DFT results

Si(111), with one CH3 on each top Si atom; r²SCAN+rVV10 (remark: a thin slab's edges, which may be those of its other face); VBM vs. vacuum: -3.96 eV; conduction band minimum relative to the vacuum level: -2.72 eV
α-cristobalite SiO2(101) with 4.9 single silanols per nm²; r²SCAN+rVV10 (remark: a thin slab's edges, which may be those of its other face); VBM vs. vacuum: -8.31 eV; conduction band minimum relative to the vacuum level: -1.59 eV
GaN(10-10), with one NH2 on each top Ga and one H on each top N; HSE06//r²SCAN+rVV10 (remark: a thin slab's edges, which may be those of its other face); VBM vs. vacuum: -5.70 eV; conduction band minimum relative to the vacuum level: -2.13 eV
Ge(111), with one Cl on each top Ge atom; r²SCAN+rVV10 (remark: a thin slab's edges, which may be those of its other face); VBM vs. vacuum: -6.13 eV; conduction band minimum relative to the vacuum level: -5.42 eV